DFT results

Ta5MoTe4 [Cmmm], (010) surface; LDA; specific surface energy 0.15 J/m^2
ZnSiP2 [Pna21]; HSE06; net spin moment 0.00 μB/atom
Bi2MgTe4 [C2/m]; r2SCAN+rVV10; enthalpy of formation -0.44 eV/atom
La2Ti3O9 [Cm]; HSE06; theoretical band gap 3.68 eV
CaB2O2(OH)4 [C2/c]; r2SCAN; net spin moment 0.00 μB/atom
TlCu3S2 [C2/m]; r2SCAN+rVV10; volume per atom 17.5 A^3/atom
Rh2Pd2ZnIn3 [Pn-3m]; r2SCAN+rVV10; enthalpy of formation -0.51 eV/atom
(001) TaMoS4 surface [Pbcm]; r2SCAN; specific surface energy 0.04 J/m^2
Zn4PSeSCl [I-4]; HSE06; volume per atom 22.0 A^3/atom
(110) CsH surface [Pm-3m], atoms: as cut; band alignment in G0W0 (on r2SCAN's bands); G₀W₀ ionisation potential (IP) 4.75 eV; E_vac − E_CBM (G_0W_0) -0.15 eV
Nb4N5 [I-4m2]; r2SCAN; enthalpy of formation -1.21 eV/atom
Cd3ZnTe4 [Pmn21]; r2SCAN+rVV10; modulus of rigidity (G) 15 GPa; Young modulus 41 GPa
Dy2CF2 [P-3m1]; r2SCAN+rVV10; enthalpy of formation -2.78 eV/atom
Fe4RhPt4B [P1]; r2SCAN; maximum local moment m_max 3.30 Bohr magnetons; magnetic polarization J 1.19 T; spin polarization ratio at the Fermi energy (absolute value) 36 %; min(E_non-FM) − E_FM 35 meV per magnetic atom
La2Sc2SnGeO [C2/m]; r2SCAN; net spin moment 0.25 μB/atom
(110) Tl4TiO4 surface [P42/n]; r2SCAN+rVV10; specific surface energy 0.28 J/m^2